Simulation summary

r²SCAN run on MgHgGa2Al2S6Se2 [P1] finished: energy of mixing ΔE_mix (reference states: HgGaAlS3Se and MgGaAlS3Se, both in space group P1) = 0.231 meV atom⁻¹